{"formula": "trigonal VSnS4", "sg": "P-3m1, trigonal", "xc": "DFT (LDA)", "largest atomic spin magnetic moment [μB]": 0.983}